Calculated properties

Crystal	Space group	Method	Remark	ΔE_mix vs. Fm-3m CdO and Fm-3m MgO [meV/atom]
Cd3MgO4	Pm-3m, no. 221	DFT-PBEsol	doubtful: the cell and its end members may not have kept one structure	77.48